First-principles data

When the (C_i–Bi_Si) defect complex in Si (N↑ − N↓ equivalent to 0 μB at q = +1 and 1 μB at q = 0, higher-lying local minimum at q = 0) is calculated with r2SCAN (remark: such values missed their lab check), the FWHM at 0 K of the luminescence from electron capture by a centre of charge +1 is 0.07 eV and the emission FWHM at 0 K for hole capture in charge state 0 is 0.11 eV.
When the (F_i–Cl_C) defect complex in 4H-SiC (at the h site of C, total magnetic moment 0 μ_B for q = 0 and 1 μ_B for q = -1, metastable configuration for q = 0) is calculated with DD-r2SCAN (remark: a lower electronic state was found; such values missed their lab check), the emission FWHM at 0 K for hole capture in charge state -1 is 0.38 eV.